Computed values

the pre-reactive complex for the protonolysis reaction W(NH<sub>2</sub>)<sub>2</sub>Cl<sub>4</sub> + NH<sub>3</sub> → W(NH<sub>2</sub>)<sub>3</sub>Cl<sub>3</sub> + HCl in the gas phase (singlet spin state) was studied in ωB97M-V//ωB97X-D3(BJ) (remark: not checked against measurements), where its H<sub>rel</sub> (298 K, separated reactants as zero) equals -64.6 kJ/mol.
Within TASK on r2SCAN geometries, Ge-doped In<sub>2</sub>O<sub>3</sub> (Ia-3, 4.8×10²⁰ cm⁻³, 1.56% of In sites substituted) (ordered neutral dopants, site CN = 6 (O neighbors), undoped-host lattice (r2SCAN), site sym. -3, w/o SOC) (remark: the same calculation in HSE06 missed its lab check; another form is close in energy, and other methods may prefer it) is found to have an E<sub>F</sub> − E<sub>V</sub> of 3.351 eV, a blue shift of the absorption edge of 0.695 eV, an optical effective mass of electrons m*<sub>opt</sub> of 0.345 m_0 and an unscreened free-carrier plasma energy of 1.38 eV.